First-principles data

La-substituted AlN in the layered hexagonal phase, kept flat, with La at 8.33% cation-site occupancy, lattice-matched in plane to wurtzite (0001), biaxially strained by -1%, one SQS supercell (Al44La4N48)
functional: r²SCAN
remark: not checked against measurements
energy relative to the wurtzite film: 498.0 meV per formula unit

amorphous In-Ga-Zn oxide (In:Ga:Zn = 1:1:4), O atom (bonded to 1 Ga and 2 Zn; to 1 Ga and 3 Zn without the defect; 3.51 Å from the defect) at an O vacancy holding one H (charge -1; as H on metal; the missing O was bonded to 4 Zn; nearest metals Zn at 1.5 Å, Zn at 1.7 Å, In at 2.1 Å, Zn at 2.7 Å and Zn at 3.3 Å)
functional: r²SCAN
remark: not checked against measurements; a learned potential made the glass; it may ionize in a larger cell; metals trap two of the electrons, and in HSE06 such forms are almost never as stable as charge +1; without the cell's charged background, about 0.2 eV higher per unit of positive charge; with the core hole its sign may differ
initial-state O 1s binding-energy shift (relative to its element's mean in the defect-free film): 0.14 eV
initial-state O 1s binding-energy shift (relative to the same atom without the defect): -0.67 eV

F on O's site in amorphous In-Ga-Zn oxide (In:Ga:Zn = 2:3:1), at an O site originally bonded to Ga at 1.83 Å, In at 2.01 Å, In at 2.33 Å
functional: HSE06
remark: a learned potential made the glass; not checked against measurements; one site in one model
reaction energy of filling the O vacancy (negative if favourable) (from ½F2, charge 0 when empty and +1 when filled, Fermi level at the conduction band minimum): -3.24 eV
reaction energy of filling the O vacancy (negative if favourable) (from ½F2, charge +2 when empty and +1 when filled, Fermi level at the conduction band minimum): -5.14 eV

substrate-free 1L-MoSi2N4 with one adsorbed O atom
functional: HSE06
remark: not checked against measurements
formation energy when neutral (from O2 gas): 1.49 eV

(111) surface of silicon with every outermost atom terminated by a single hydrogen atom, etch step (*Si)GeHF2 + HCl(g) → *SiH + GeHClF2(g) (HCl breaking the last Ge-Si back bond), in-plane cell area of 1.15 nm²
functional: r²SCAN+rVV10
remark: its k-points omit Γ, so the gap may be too wide
calculated gap of the thin slab with its surface states (before the step): 1.43 eV
calculated gap of the thin slab with its surface states (at the transition state): 1.43 eV
calculated gap of the thin slab with its surface states (after the step, with any gaseous product gone): 1.43 eV

GaAs (gallium monoarsenide) (F-43m), (111) coherent twin boundary, twin related by rotation about the plane normal, not by reflection
functional: LDA on r²SCAN geometries
step in an electron's potential energy across the fault (going towards the cation face): -0.004 eV

pristine W(110), reaction Hf(OtBu)4 → C16H35HfO4* + H* (by C-H scission; Hf(OtBu)4 = tetrakis(tert-butoxo)hafnium) at a full inhibitor layer of butanal (bound by butanal → C4H7O* + ½ H2; 4.0 per nm²), less one molecule per cell,, surface cell area 1.48 nm², p = 10 Pa
functional: transition-state theory on rev-vdW-DF2//r²SCAN+rVV10
remark: not checked against measurements; with estimated vibrations
Arrhenius activation energy of the reaction from the adsorbed state (250 °C): 0.79 eV
log10 of the rate constant of the reaction from the adsorbed state in s⁻¹ (250 °C): 2.1
log10 of the reverse rate constant in s⁻¹ (250 °C): 6.3
log10 of the reaction probability per collision (250 °C): -10.6

splitting of adsorbed H2 into 2 adsorbed hydrogen atoms on the rhodium (111) surface carrying 3.0 CH2CHCH2 species per square nanometer, A = 1.01 nm²
functional: rev-vdW-DF2
remark: not checked against measurements; an adsorbed state may be short-lived; it may split as it lands
reaction energy (each species adsorbed separately): -0.70 eV